Simulation summary

Q: What does PET-OMAD-S+D3(BJ) (machine-learned potential) give for HfSn3S8 (P2/m) (+1% biaxial strain in the (001) plane)?
A: The strain energy is 1.878 meV atom⁻¹ and the ⟨σ_∥⟩ (tension positive) is 1.426 GPa.

Task: estimate the revPBE+D3(BJ) result for CdCl₂ (R3̄m, no. 166) (+1% (0001) biaxial strain).
Answer: strain energy 0.965 meV atom⁻¹ and ⟨σ_∥⟩ (tension positive) 0.624 GPa